Calculations on Pt3Li2 (R-3m) with r2SCAN yield a magnetic moment per atom of 0.0 μB/atom.
Calculations on V2Cs5Se6 (P1) with r2SCAN (remark: the magnetic order is undecided) yield a magnetic moment per atom of 0.0 μB/atom.
Calculations on AuMgCuGeTe4 (I-4) with HSE06+D3 yield a magnetic moment per atom of 0.0 μB/atom.
Calculations on Ta3LaO6 (P63/mcm) with HSE06 yield a magnetic moment per atom of 0.0 μB/atom.
With r2SCAN, we obtain for Bi4Y2Nd4Sr2O6Te (I4/mmm) (remark: 4f moments left out) a magnetic moment per atom of 0.0 μB/atom.
Calculations on Ti5Si3C (P63/mcm) with r2SCAN yield a magnetic moment per atom of 0.0 μB/atom.
With PBEsol, we obtain for Mg13Dy3 (Pm-3m) (remark: 4f moments left out) a magnetic moment per atom of 0.0 μB/atom.
With r2SCAN+rVV10, we obtain for Na2GeICl3 (Imm2) a magnetic moment per atom of 0.0 μB/atom.